{"formula": "the aqueous cleavage of the Si-O bond of SiF2-O in the ring SiF2O(SiH2O)2 (a cluster model of strained SiO2) by HF2⁻", "case": "3 further explicit waters, etchant at 1 mol/L, associative path", "xc": "PBE0-D3(BJ)/SMD//B3LYP-D4", "remark": "this method missed its lab check", "activation free energy at 25 °C (largest rise from the reactants or any earlier minimum) [kJ mol⁻¹]": 30.6, "base-10 logarithm of the per-bond Eyring rate in s⁻¹ at 25 °C and an etchant concentration of 1 mol L⁻¹": 7.4}
{"formula": "solid C14H36GeN8 (SMILES CN(C)C(=[N][Ge]([N]=C(N(C)C)N(C)C)([N](C)C)[N](C)C)N(C)C)", "case": "molecular crystal, space group P21/c, 4 formula units per primitive cell", "xc": "PBE0-D4//rev-vdW-DF2", "remark": "the same calculation in rev-vdW-DF2 missed its lab check on differences between like compounds", "static sublimation energy without vibrational contributions [kJ mol⁻¹]": 111.0, "heat of sublimation at 298 K (approximated as static energy − 2RT) [kJ mol⁻¹]": 106.1, "dispersion component (D4) of the static energy of sublimation [kJ mol⁻¹]": 125.0}
{"formula": "thermal atomic layer deposition of Mo on Mo(110) from MoO2Br2 and HCOOH, with MoO2Br2 dosed first", "case": "doses: 10 Pa for 2 s then 100 Pa for 10 s, with 5 s purges", "xc": "a mean-field microkinetic model on r²SCAN+rVV10//rev-vdW-DF2 (worse than guessing on published processes)", "remark": "this model missed its lab check; saturation is unsure, as dense layers rebuild the surface; no growth of Mo, with solid MoBr2 favoured; that may be false, as this functional puts deposition too far uphill", "net GPC (Mo, 100 °C) [atoms/nm²]": 0.00}
{"formula": "planar-constrained hexagonal h-AlN with 16.7% of the cations replaced by Gd", "case": "clamped to the wurtzite phase's (0001) plane at -1% biaxial strain, one quasi-random Al40Gd8N48 cell", "xc": "LDA", "remark": "not checked against measurements", "cell parameter a [angstrom]": 3.176, "lattice parameter c [angstrom]": 4.752}
{"formula": "TaSi2", "sg": "P6222, no. 180", "case": "Ni_Ta", "xc": "RPBE", "remark": "not checked against measurements", "E_f − E_f,min for Ni sites, Ta-rich limit bounded by zero native defect formation energy [eV]": 3.61, "E_f − E_f,min for Ni sites, Si-rich limit bounded by zero native defect formation energy [eV]": 0.00, "defect formation energy relative to the lowest-energy Ni site, with chemical potentials halfway between their extremes [eV]": 0.79}
{"formula": "Co2 cluster adsorbed on Si(111) with 1 ML H (H to top Si atom ratio of 1:1)", "case": "lowest form found, including any reaction with the surface", "xc": "PBEsol", "remark": "the same calculation in r2SCAN+rVV10 missed its lab check; an atom lies within the surface; includes the cost of raising sunken adatoms to the surface; it reacts with the surface, and a lower structure may well be missing", "cluster binding energy per atom vs. separated adatoms on the surface (positive = bound) [eV]": 0.00}
{"formula": "monoclinic (P21/c) HfO2 with Y on 3.12% of the cation sites and Nb on 3.12% of the cation sites", "case": "stress-free, one quasi-random Hf30YNbO64 cell", "xc": "LDA", "remark": "not checked against measurements", "calculated E_gap (counting any defect levels) [eV]": 3.06}
{"formula": "fourth transition state in the aqueous cleavage of the Ge-Ge bond of Ge(OH)2-Ge on an edge of a ten-atom cage cut from germanium and capped with H, as on a (100) face (a cluster model of germanium) by HF", "case": "3 further explicit waters, etchant at 1 mol/L, associative path; at this point: H transfer", "xc": "B3LYP-D4/C-PCM", "Ge–Ge_LG distance (LG: leaving group) [angstrom]": 4.249, "imaginary frequency (absolute value) [cm^-1]": 758}
{"formula": "α-Al2O3", "sg": "R-3c", "case": "Fe on Al's site, charge 0, spin 5/2, about C3 symmetry, nucleus: Al with 6 O at 1.84 to 1.97 Å, 3.22 Å from the atom with the most spin, mean of 3 alike", "xc": "r²SCAN on HSE06 geometries", "²⁷Al quadrupolar coupling constant [MHz]": 1.96, "net spin within the atom's Voronoi cell [electrons]": 0.003}
{"formula": "non-crystalline InGaZnO4", "case": "Zn atom (bonded to 4 O at 1.93 to 2.06 Å), defect-free, quenched sample 1", "xc": "HSE06 on r²SCAN geometries", "remark": "such values missed their lab check; a learned potential made the glass", "electric quadrupole interaction constant C_Q(⁶⁷Zn) [MHz]": -21.3}
{"formula": "substitutional Te on the P site in freestanding single-layer black phosphorus", "xc": "r²SCAN+rVV10+SOC", "remark": "such values missed their lab check", "E(+1/0) - E_VBM [eV]": 0.15, "E_CBM - E(+1/0) [eV]": 0.89, "charge-state transition energy E(+1/0) on the absolute vacuum scale [eV]": -5.05, "E(0/-1) - E_VBM [eV]": 1.15, "E_CBM - E(0/-1) [eV]": -0.12, "charge-state transition energy E(0/-1) on the absolute vacuum scale [eV]": -4.05}
{"formula": "an antiparallel bilayer of WSe2 in AbA AcA stacking", "case": "sites lettered from the bottom, anions in capitals", "xc": "LDA", "remark": "not checked against measurements", "ΔE_tot w.r.t. AbA BaB stacking [meV per unit cell]": 73.96, "vertical distance between the nearest atomic planes of adjacent layers [angstrom]": 3.763}
{"formula": "Ta ad-cluster of 4 atoms on Cu(100)", "case": "unreacted with the surface", "xc": "RPBE", "remark": "the same calculation in r2SCAN+rVV10 missed its lab check", "energy of the heaped or upright form less the flat-lying form [eV]": 0.93}
{"formula": "gas-phase dissociation Ru(allyl)Br(CO)2 → Ru(allyl)Br(CO) + CO", "xc": "B2GP-PLYP-D3(BJ)//ωB97X-D3(BJ)", "remark": "not checked against measurements", "D_0 [eV]": 1.21}
{"formula": "Al(C2H3O2)(H2O)5²⁺ (aq)", "case": "octahedral, singlet, ligand bound by 1 carboxyl O; ligand, in any protonation state: acetate", "xc": "B3LYP-D4/C-PCM with no outer waters", "bond length r(O-H) at the H bearing the most positive charge [angstrom]": 0.972, "zero-point energy (ZPE) [kJ mol⁻¹]": 468.3, "coordination number of Al": 6}
{"formula": "wurtzite-type Ga0.75Sc0.25N with yttrium substituted on 2.08% of the cation sites", "case": "stress-free, one quasi-random Ga35Sc12YN48 cell", "xc": "HSE06 on r²SCAN+rVV10 geometries", "remark": "this method missed its lab check", "calculated E_gap (counting any defect levels) [eV]": 3.62}
{"formula": "gas-phase reaction CoCp(chd) + NH3 → Co(NH2)(chd) + CpH", "case": "chd: 1,3-cyclohexadiene", "xc": "transition-state theory on ωB97M(2)//PBE0-D3(BJ)", "remark": "not checked against measurements; the saddle lies below the separated products; far from the other functionals; a ground state's spin is unsure; the products need a change of spin; the barrier from the reactants' complex may be much higher", "decadic logarithm of the rate per molecule (s⁻¹) at T = 200 °C with 100 Pa of the co-reactant": -30.4, "decadic logarithm of the rate per molecule (s⁻¹) at T = 300 °C with 100 Pa of the co-reactant": -23.4, "decadic logarithm of the rate per molecule (s⁻¹) at T = 400 °C with 100 Pa of the co-reactant": -19.2}
{"formula": "rearranged form of amorphous SiO2 with free OH, after adsorbing 0.7 HCl per nm²", "case": "reaction HCl(g) → HCl(surface, split or whole), 1.45 nm² cell", "xc": "rev-vdW-DF2//r²SCAN+rVV10", "remark": "not checked against measurements; a rebuilt layer, which a real surface needn't reach; its edge-sharing tetrahedra may be unusually reactive; one patch of a glass that a learned potential made", "mean differential reaction energy over the range from zero to this coverage [eV]": -1.71}
{"formula": "gaseous ZnEt(OH)⁻", "case": "doublet, anion of: ethyl(hydroxo)zinc", "xc": "ωB97X-D3(BJ)", "remark": "the ion is at best metastable", "Hirshfeld charge of the zinc atom [e]": -0.07, "total Hirshfeld charge of the C₂H₅ ligand [e]": -0.45, "q_Hirshfeld(OH) [e]": -0.48, "unpaired spin population on zinc from Hirshfeld analysis": 0.71, "Hirshfeld spin population of the C2H5 ligand": 0.18, "sum of Hirshfeld spin populations on O and H of the hydroxo ligand": 0.11}
{"formula": "amorphous Ga2O3", "case": "O atom (bonded to 3 Ga; 3.91 Å from the defect) at an O vacancy holding one H (charge +1; as H on metal; the missing O was bonded to 4 Ga; nearest metals Ga at 1.8 Å, Ga at 2.1 Å, Ga at 2.2 Å, Ga at 2.3 Å and Ga at 3.4 Å)", "xc": "r2SCAN", "remark": "such values missed their lab check; a learned potential made the glass", "nuclear quadrupole coupling constant C_Q of ¹⁷O [MHz]": 5.91, "ηQ": 0.28}
{"formula": "dissociation step *CHCC → *CH + *C2 on the (110) facet of NiAl terminated by both Al and Ni", "xc": "harmonic transition-state theory on optB88-vdW//rev-vdW-DF2", "remark": "the same calculation in rev-vdW-DF2 missed its lab check on barriers", "decadic logarithm of the forward rate coefficient in s⁻¹ at 200 °C": -1.1, "decadic logarithm of the forward rate coefficient in s⁻¹ at 300 °C": 1.3, "decadic logarithm of the forward rate coefficient in s⁻¹ at 400 °C": 3.0, "common logarithm of the rate constant of the back reaction in s⁻¹ per site, at 300 °C and unit coverages": 1.1}
{"formula": "a free-standing (101) film of 3 cation layers cut from polar orthorhombic (Pca21) Hf0.5Zr0.5O2", "case": "polar axis c, Hf and Zr in alternate planes, bare, faces named by its polarization as cut", "xc": "r²SCAN on r²SCAN+rVV10 geometries", "remark": "not checked against measurements; the film left that phase as it relaxed, and what it became depends on the search", "slab energy in excess of the bulk crystal divided by the total area of both surfaces [J/m^2]": 1.651, "ΔE_tot w.r.t. the bulk P21/c phase [meV per cation]": 1318.4, "vacuum level offset ΔE_vac (positive polar face minus negative polar face) [eV]": 0.07}
{"formula": "SiH3SiH2 on O/Ru(0001) at an O precoverage of 11.8 atoms/nm²", "case": "1.02 nm² cell", "xc": "optB88-vdW//rev-vdW-DF2", "remark": "the same calculation in rev-vdW-DF2 missed its lab check on clean surfaces", "E_f (vs. SiH4(g), H2(g)) [eV]": -0.88}
{"formula": "reaction of F⁻(aq) with the low-k SiOCH model cluster Si(CH3)3-OH that breaks the Si–O bond", "case": "3 further explicit waters, etchant at 1 mol/L, associative path", "xc": "ωB97M-V/SMD//B3LYP-D4", "remark": "this method missed its lab check", "activation free energy at 25 °C (largest rise from the reactants or any earlier minimum) [kJ mol⁻¹]": 96.4, "base-10 logarithm of the per-bond Eyring rate in s⁻¹ at 25 °C and an etchant concentration of 1 mol L⁻¹": -4.1, "log_10 of the second-order transition-state theory rate constant per bond in M⁻¹ s⁻¹ (25 °C, dilute limit)": -4.1}
{"formula": "gaseous Sn(SH)2", "case": "name: bis(sulfanyl)tin", "xc": "ωB97M-V//ωB97X-D3(BJ)", "tin 5p content of the orbital containing the added electron in the relaxed negative ion [%]": 87, "sulfur 3p content of the orbital containing the added electron in the relaxed negative ion [%]": 9, "r_rms of the extra electron's orbital in the relaxed anion [angstrom]": 2.1}
{"formula": "Al–Br bond cleavage in Al(CH3CH(CH2)CH3)2Br* to give Al(CH3CH(CH2)CH3)2* and Br* on the Al-terminated (110) surface of Al3Ti", "xc": "rev-vdW-DF2", "Al-Br separation at the saddle point for the dissociating bond [angstrom]": 3.15, "magnitude of the imaginary vibrational wavenumber at the saddle point, slab kept rigid [cm^-1]": 36, "net QTAIM charge on the adsorbate in the transition state [e]": -1.13, "zero-point energy correction to the forward activation energy [eV]": -0.01}
{"formula": "hydroxylated wurtzite ZnO(0001), with 5.6 bridging OH per nm²", "case": "C atom (in C2H3O2; bonded to 3 H and C) of reacted acetic acid (split into C2H3O2 (on Zn) and H (on O)), coverage 0.92 per nm²", "xc": "HSE06 ΔSCF on r²SCAN+rVV10 geometries", "remark": "not checked against measurements; the slab has an unscreened polarization field; other products may be lower", "BE(C 1s) − BE(C 1s, C bonded to 3 H and C in AcOH gas) [eV]": -2.52}
{"formula": "Rh2Si", "sg": "Pnma, no. 62", "xc": "RPBE + defect scattering theory", "remark": "not checked against measurements; this defect holds the excess only above a site fraction of about 3e-06 at 400 °C", "Δρ0 per at.% excess Si, Si_Rh(4c) antisite-compensated, dilute limit, site with NN Si at 2.39 Å [uOhm cm]": 62.1}
{"formula": "an isolated pair of neutral Ti and Ta atoms", "case": "lowest electronic state found", "xc": "scalar-relativistic r²SCAN", "highest occupied molecular orbital energy at a separation of 1.3 Å [eV]": -3.08, "highest occupied molecular orbital energy at a separation of 1.4 Å [eV]": -2.61, "highest occupied molecular orbital energy at a separation of 1.5 Å [eV]": -3.10, "highest occupied molecular orbital energy at a separation of 1.6 Å [eV]": -3.37, "highest occupied molecular orbital energy at a separation of 1.8 Å [eV]": -3.35, "highest occupied molecular orbital energy at a separation of 2 Å [eV]": -3.14}
{"formula": "RuHfSi", "sg": "P-62m, no. 189", "case": "r2SCAN structure", "xc": "PBEsol + Boltzmann transport with a constant mean free path", "remark": "the same calculation in r2SCAN missed its lab check; so anisotropic that a polycrystal's value can lie far from the mean", "apparent carrier concentration from the magnitude of the mean Hall coefficient at 295 K [×10²² cm⁻³]": 1.66, "295 K Hall mobility per nm of MFP [cm2/V·s]": 2.46}
{"formula": "dissociation step *Co(CO)2 → *Co(CO) + *CO on the (110) facet of CoSi2 terminated by both Co and Si", "xc": "optB88-vdW//rev-vdW-DF2", "remark": "the same calculation in rev-vdW-DF2 missed its lab check; no saddle was found on the path", "top of the proposed energy profile, referenced to the adsorbed reactant [eV]": 0.22}
{"formula": "α-GaN", "case": "F_N–F_N center, charge +2, C1 symmetry", "xc": "RPBE at r²SCAN's lattice", "average distance to 2 neighbouring Ga atoms from the defect F whose closest Ga is nearer [angstrom]": 2.057, "⟨d(F–Ga)⟩ (2 neighbors, defect F with the larger minimum F–Ga distance) [angstrom]": 2.098}